According to HSE06 ΔSCF on r²SCAN geometries, a Zn$_{\mathrm{Ga}}$-Cl$_{\mathrm{O}}$ pair in monoclinic Ga$_{2}$O$_{3}$ (charge 0, on the O site with 3 Ga at 1.84 to 1.94 Å and the Ga site with 4 O at 1.84 to 1.87 Å, atom: O with 2 Ga at 1.81 to 1.87 Å and 1 Zn at 1.86 Å, 1.9 Å from the defect) (remark: such values missed their lab check) has a core-level O 1s binding-energy shift (relative to the same site in the perfect crystal) of -0.58 eV and a core-level O 1s binding-energy shift (relative to the mean over O's sites in the perfect crystal) of -0.45 eV.

According to PBEsol ΔSCF on r²SCAN+rVV10 geometries, a surface O atom (bonded to 2 Hf, and to Ti of the adsorbate; level with the adsorbate-free surface's top heavy atom) beside reacted TiI4 (split into I3Ti (on Hf and O) and I (on Hf)) on bare monoclinic HfO2(-111) (coverage 0.76 per nm²) (remark: its lab check passed, but had no case like this; other products may be lower) has a core-level O 1s binding energy (from the vacuum level of the adsorbate-free surface, calibrated to one measured line) of 535.82 eV and a core-level O 1s binding-energy shift (relative to the substrate's own line) of 0.17 eV.

At the r²SCAN with HSE06 band edges level, the point defect Pb$_{\mathrm{Nb}}$ in rhombohedral LiNbO$_{3}$ (R3c) (Δμ$_{i}$ = 0 for all elements, relative to the elemental phases) (remark: not checked against measurements) shows a formation energy with Fermi level in mid gap of 7.91 eV and a most stable charge with Fermi level in mid gap of -1 e.

According to r²SCAN with semicore states, a Zn atom (bonded to 4 O at 1.86 to 2.15 Å) in amorphous Ga-Zn oxide (Ga:Zn = 1:2) (defect-free, quenched sample 5) (remark: such values missed their lab check; a learned potential made the glass) has a quadrupole coupling C_Q of ⁶⁷Zn of -37.4 MHz.

According to r²SCAN+rVV10, the etch step CHF3(g) → CHF2 (on 1 O) + F (on 1 Ge) (CHF3 breaking its C-F bond) on bare rutile GeO2(110) (1.07 nm² cell) (remark: sensitive to the slab's thickness; charges from the smooth valence density) has a Bader charge of the reacting Ge atom at the transition state of 2.59 e, a Bader charge of the reacting O atom at the transition state of -1.25 e, a Bader charge of the reacting C atom at the transition state of 1.58 e and a Bader charge of the reacting F atom at the transition state of -0.72 e.

According to RPBE, Ta substituting for Rh at the Σ3 (111)[1$\bar{1}$0] symmetric tilt grain boundary in RhAl with the CsCl structure (areal solute density 1/0.61 nm⁻²) (remark: not checked against measurements) has a segregation energy from a substitutional site in bulk RhAl (negative if bound) (most stable site) of -1.61 eV.

According to LAK on r²SCAN geometries, an O atom (of a hydroxyl; neighbours Ga at 1.90 Å (which has 3 O), Zn at 1.95 Å (4 O); H at 0.988 Å; 0.99 Å from the defect) at interstitial H (charge -1; as a hydroxyl; nearest metals Ga at 2.3 Å, Zn at 2.5 Å, Ga at 2.7 Å, Zn at 2.8 Å and Ga at 2.9 Å) in amorphous gallium zinc oxide with an atomic Ga:Zn ratio of 2:1 (remark: such values missed their lab check; a learned potential made the glass; metals trap two of the electrons) has a quadrupole coupling C_Q of ¹⁷O of 5.87 MHz and a field-gradient asymmetry η of 0.79.

According to rev-vdW-DF2 with HSE06 band edges, the point defect Ba$_{\mathrm{In}}$ in ordered In$_{0.25}$Al$_{0.75}$P (P$\bar{4}$3m) (ordered alloy, elemental reference states for all atomic chemical potentials) (remark: not converged with the cell's size; not checked against measurements) has a formation energy with Fermi level in mid gap of 1.52 eV and a most stable charge with Fermi level in mid gap of -1 e.

At the HSE06 level, Si on Hf's site near the interface of monoclinic HfO2(001) on amorphous SiO2 (3.9 Å into the monoclinic HfO2 from interface 1, at a site bonded to 7 O) (remark: one site in one model; this method missed its lab check) shows an isotropic Si-29 hyperfine coupling of the atom with the most spin (charge state -1) of -1513.2 MHz.

At the r²SCAN on HSE06 geometries level, a V$_{\mathrm{N}}$-S$_{\mathrm{N}}$ pair in wurtzite AlN (P6$_{3}$mc) (defect charge -1, electron spin 1/2, point symmetry ~C1) shows a net spin on all the Al atoms of 0.71 electrons, a net spin on all the N atoms of 0.28 electrons and a net spin on all the S atoms of 0.01 electrons.

According to rev-vdW-DF2, an ordered monolayer of the amine C18H39N (R-NH2 → RNH2*, R = octadecyl) on bare wurtzite ZnO(10-10) (2.98 molecules per nm², 1 per cell) (remark: this kind of calculation missed its lab check) has a monolayer thickness (from the uncoated surface's top atom to the molecules', not counting H) of 13.2 Å.

At the r²SCAN+rVV10 level, one F atom on free-standing graphene with a four-atom hole (one C and its three neighbours) whose 6 rim atoms each carry one H (translocation transition state) shows a distance from the sheet's mid-plane of 0.01 Å, a Bader charge of F of -0.81 e, a magnetic moment in the PAW sphere of F of 0.00 μB, a shortest distance from the guest F to the sheet's H of 1.69 Å, a largest displacement of an atom of the sheet of 0.07 Å and a deformation energy of the sheet of 0.06 eV.